Computed values

We ran ωB97M-V//ωB97X-D3(BJ) on gaseous NiOF⁺ (cation of: fluorooxonickel) (remark: a ground state's spin is unsure) and found that its multiplicity of the most stable spin state is 5.